| Crystal | Symmetry | System | Method | Result |
|---|---|---|---|---|
| Zr<sub>5</sub>Ir<sub>3</sub> | P6<sub>3</sub>/mcm | neutral zirconium monovacancy, 4d position, fractional coordinates 1/3, 2/3, 0, zirconium-rich environment | r²SCAN | unrelaxed formation energy E<sub>f</sub> 2.44 eV; net moment change 0.0 μ_B |
| CoPt2S4 | Imma | neutral S vacancy, site 8i at 0.24 0.25 0.02, S-rich | r²SCAN | unrelaxed formation energy E<sub>f</sub> 2.55 eV; net moment change 0.0 μ_B |
| Ni<sub>7</sub>PdSi<sub>8</sub> | P-1 | neutral palladium monovacancy, in the palladium-rich limit | r²SCAN | unrelaxed formation energy E<sub>f</sub> 2.59 eV; net moment change 0.0 μ_B |
| AuSn | Pnma | neutral Au vacancy, Au-rich | r²SCAN | unrelaxed formation energy E<sub>f</sub> 0.89 eV |
| CrVO4-type TlPO<sub>4</sub> | - | neutral oxygen monovacancy, Wyckoff site 8f, x = 0, y = 0.26, z = 0.07, O-rich chemical potential | r²SCAN | unrelaxed formation energy E<sub>f</sub> 4.06 eV; net moment change 0.0 μ_B |
| YbOCl | R-3m | neutral oxygen monovacancy, in the oxygen-rich limit | r2SCAN+rVV10 | unrelaxed formation energy E<sub>f</sub> 4.80 eV; net moment change -2 μ_B |
| BaTa<sub>2</sub>O<sub>6</sub> | P-31m | neutral oxygen monovacancy, in the oxygen-rich limit | r²SCAN | unrelaxed formation energy E<sub>f</sub> 6.44 eV; net moment change 0.0 μ_B |
| Ir<sub>6</sub>Sn<sub>5</sub>B<sub>2</sub> | P-62m | neutral boron monovacancy, 1b site (0, 0, 0.5), under B-rich conditions | r²SCAN | unrelaxed formation energy E<sub>f</sub> 0.54 eV; net moment change 0.0 μ_B |
| SrAcAl<sub>3</sub>O<sub>7</sub> | Cmm2 | neutral strontium monovacancy, in the strontium-rich limit | r²SCAN | unrelaxed formation energy E<sub>f</sub> 11.81 eV; net moment change 2 μ_B |
| BaZnPF | P4/nmm | neutral zinc monovacancy, in the zinc-rich limit | r²SCAN | unrelaxed formation energy E<sub>f</sub> 2.56 eV; net moment change 0.0 μ_B |
| MnGa<sub>4</sub> | Im-3m | neutral manganese monovacancy, in the manganese-rich limit | r²SCAN | unrelaxed formation energy E<sub>f</sub> 3.13 eV; net moment change 3.9 μ_B |
| Sc<sub>2</sub>ZrN<sub>2</sub> | Immm | neutral nitrogen monovacancy, in the nitrogen-rich limit | r²SCAN | unrelaxed formation energy E<sub>f</sub> 4.90 eV; net moment change 0.0 μ_B |
| L12 Fe<sub>3</sub>Ge | - | neutral iron monovacancy, in the iron-rich limit | r²SCAN | unrelaxed formation energy E<sub>f</sub> 1.42 eV; net moment change -2.7 μ_B |
| Y<sub>4</sub>Ru<sub>3</sub>Au | P4/mmm | neutral ruthenium monovacancy, Ru-rich chemical potential, lattice site 1c, frac. coords. [0.5, 0.5, 0] | r²SCAN | unrelaxed formation energy E<sub>f</sub> 0.58 eV; net moment change 0.0 μ_B |
| Y<sub>2</sub>OS<sub>2</sub> | P2<sub>1</sub>/c | neutral yttrium monovacancy, 4e site (0.36, 0.55, 0.25), under Y-rich conditions | r²SCAN | unrelaxed formation energy E<sub>f</sub> 11.08 eV; net moment change 1 μ_B |
| Sc<sub>6</sub>WO<sub>12</sub> | R-3 | neutral oxygen monovacancy, Wyckoff site 18f, x = 0.02, y = 0.18, z = 0.88, O-rich chemical potential | r²SCAN | unrelaxed formation energy E<sub>f</sub> 6.55 eV; net moment change 0.0 μ_B |
| Y<sub>3</sub>Sn<sub>4</sub> | Cmcm | neutral yttrium monovacancy, Y-rich chemical potential, lattice site 4c, frac. coords. [0, 0.06, 0.25] | r²SCAN | unrelaxed formation energy E<sub>f</sub> 3.36 eV |
| L12 TiAl3 | Pm-3m | neutral Al vacancy, Al-rich | r²SCAN | unrelaxed formation energy E<sub>f</sub> 1.23 eV; net moment change 0.0 μ_B |
| Zn<sub>2</sub>TeSe | I-42d | neutral tellurium monovacancy, in the tellurium-rich limit | r2SCAN+rVV10 | unrelaxed formation energy E<sub>f</sub> 4.44 eV; net moment change 0.0 μ_B |
| Pb2UO2(PO4)2 | P-1 | neutral P vacancy, site 2i at 0.13 0.97 0.18, P-rich | r²SCAN | unrelaxed formation energy E<sub>f</sub> 16.36 eV; net moment change 1 μ_B |
| BaV<sub>2</sub>O<sub>6</sub> | C222 | neutral vanadium monovacancy, Wyckoff position 8l (0.18, 0.43, 0.26), in the V-rich limit | r²SCAN | unrelaxed formation energy E<sub>f</sub> 16.77 eV; net moment change 1 μ_B |
| Co3C | Pnma | neutral Co vacancy, site 8d at 0.18 0.07 0.67, Co-rich | r²SCAN | unrelaxed formation energy E<sub>f</sub> 1.24 eV; net moment change -1.5 μ_B |
| BaAg2CuV2O8 | P-1 | neutral O vacancy, site 2i at 0.27 0.15 0.11, O-rich | r²SCAN | unrelaxed formation energy E<sub>f</sub> 4.37 eV |
| Hf<sub>2</sub>N | P-3m1 | neutral hafnium monovacancy, in the hafnium-rich limit | r²SCAN | unrelaxed formation energy E<sub>f</sub> 4.64 eV |